r2SCAN gives Ca1 Co1 La1 Ni1 (Amm2) a D_calc of 5.537 g/cc, a mean distance to the closest neighbouring atom of 2.603 Å, a cell length a of 3.968 Å, a lattice constant b of 4.136 Å, a lattice constant c of 10.84 Å and a mean bond length between the Co site and its 2 nearest neighbours of 2.275 Å.

HSE06 gives N2 Ti1 Zn1 (I-42d) (lattice fixed to that of ZnHfN2) a theoretical smallest valence-to-conduction band gap at the same k-point of 3.538 eV.